DFT results

With DFT-PBEsol, we obtain for As substituting for O (next to 1 V) in ZrV2O7 (Pa-3) (1 in 28) a total magnetization of the cell of 1 μ_B and a highest spin magnetic moment among all atomic sites of 0.350 μ_B. Calculations on Cu2ZrSi2 (Fmmm, orthorhombic) with DFT-PBEsol (remark: doubtful: it relaxed to a cell whose proportions differ from the given one's by over 8%) yield a D(E) averaged from about 0.4 eV below to about 0.4 eV above EF of 0.251 states/eV per atom. Calculations on AgCo2Ru(11-20) surface (P3m1, trigonal) (slab thickness = 5.3 Å) with r²SCAN+rVV10 yield a net spin moment of 1.33 μB/atom. Calculations on Ni2PtPdHf4Si4 (Pm, monoclinic) with HISS yield a mh* (harmonic average over directions) of 0.476 m_0, an isotropic shear modulus μ (Hill approximation) of 87.44 GPa, a VRH-averaged elastic modulus E of 224.2 GPa, an ω_max(Γ) of the simulation cell of 345.7 cm^-1, an E_mix (ref. Hf2PtNiSi2 and Hf2PdNiSi2, both R3m) of 0.434 meV atom⁻¹ and a ν_VRH of 0.282. With DFT-PBEsol, we obtain for ZnNi2Co(11-20) surface (R-3m, rhombohedral) (slab thickness = 7.5 Å) a D(E) averaged from about 0.2 eV below to about 0.2 eV above EF of 1.176 states/eV per atom, a spin polarization near the Fermi level of -64.84 % and a highest spin magnetic moment among all atomic sites of 1.911 μ_B. Calculations on a neutral Mn monovacancy (V_Mn) in MnCu2SbS4 (I-42m, tetragonal) (supercell of 32 atoms) with DFT-r2SCAN yield a mean outward relaxation of the nearest neighbours around the defect of -0.027 Å and a maximum displacement of a host atom from its unrelaxed position of 0.157 Å. With DFT-r2SCAN, we obtain for Sn4Rh3(10-11) surface (R-3m, rhombohedral) (slab thickness = 10.5 Å) a D(E) averaged from about 0.2 eV below to about 0.2 eV above EF of 0.529 states/eV per atom. With PET-OMat-S (machine-learned potential), we obtain for Rh on the Mg site (Rh_Mg) in wurtzite MgTe (1 in every 18 substituted) an energy of substitution of 3.28 eV. Calculations on As on the S site (As_S) (site 1 of 6) in Cd5PbS6 (Pm, monoclinic) (1 in every 12 substituted) with DFT-r2SCAN yield a unit cell dimension a of 7.387 Å, a length of lattice vector b of 4.199 Å, a c lattice constant of 10.47 Å, an average bond length at the dopant site (4 nearest neighbors) of 2.565 Å and a relative change in volume per atom of 2.535 %. Calculations on AlNi5As (P4/mmm, tetragonal) with DFT-PBEsol yield a D(E) averaged from about 0.4 eV below to about 0.4 eV above EF of 0.381 states/eV per atom. With r²SCAN+rVV10, we obtain for AlInSrTe4(100) surface (P4/nbm, tetragonal) (slab thickness = 12.4 Å) an ionization potential of 5.77 eV. With DFT-r2SCAN, we obtain for Hg on the Au site (Hg_Au) in NiAuSb (F-43m, cubic) (1 in every 8 substituted) a D(E) averaged from about 0.4 eV below to about 0.4 eV above EF of 0.523 states/eV per atom. Calculations on CrMnIrSi (F-43m) with DFT (LDA) (remark: doubtful) yield a D(E) averaged from about 0.2 eV below to about 0.2 eV above EF of 0.315 states/eV per atom, a mean Fermi velocity ⟨vF⟩ of 2.375 10⁵ m/s, a spin polarization near the Fermi level of 73.90 % and a highest spin magnetic moment among all atomic sites of 2.643 μ_B. Calculations on Ag on the Po site (Ag_Po) in PoSe3 (Im-3m, cubic) (1 in every 16 substituted) with DFT-r2SCAN (remark: doubtful: the cells may differ in a second way, such as a distortion that only some of them made, so their differences needn't come from the stated change) yield a unit cell dimension a of 5.923 Å, an average bond length at the dopant site (6 nearest neighbors) of 2.744 Å and a relative change in volume per atom of 0.302 %. Calculations on P substituting for N (next to 3 Hf and 3 Mo) in HfZr2MoN4 (P3m1) (1 in 16) with DFT-HSE06 yield an energy of substitution of 1.14 eV. Calculations on Ir on the P site (Ir_P) (site 1 of 5) in BeP2 (C2/c, monoclinic) (1 in every 16 substituted) with DD-RSH-CAM yield a computed widest DOS gap near the Fermi level EF of 1.507 eV and a computed gap between the highest occupied and lowest unoccupied levels of 1.507 eV. With DFT-r2SCAN, we obtain for ZnCaAs(010) surface (C2/m, monoclinic) (slab thickness = 8.4 Å) an electron affinity χ of 2.67 eV. Calculations on the (11-20) surface of SrCrF6 (R-3m) (7.1 Å film) with vdW-DF2 yield a highest spin magnetic moment among all atomic sites of 1.829 μ_B. Calculations on the (100) surface of BaGa3Al (I4mm) (11.4 Å film) with WC yield a WF of 3.51 eV. Calculations on a neutral B interstitial in Mg3RhAl3Si2 (P31m) (54-atom cell) with DFT-r2SCAN yield a maximum displacement of a host atom from its unrelaxed position of 0.601 Å. Calculations on Ga substituting for Sn in YRh5SnP2 (P4/mmm) (1 in 4) with r²SCAN+SOC yield an energy of substitution of 0.31 eV. Calculations on a neutral Rh monovacancy (V_Rh) in Al3Co2Rh (P4/mmm, tetragonal) (relative to the pure elements, supercell of 24 atoms) with DFT-PBEsol yield a ΔEf of 2.40 eV. Calculations on the (010) surface of V3Al (Cmmm) (8.5 Å film) with WC yield a WF of 4.59 eV. With vdW-DF-C09, we obtain for the (11-20) surface of SrAl2H2 (P-3m1) (6.8 Å film) (remark: doubtful: it includes the strain energy of another functional's geometry) a surface formation energy of 1.32 J/m2.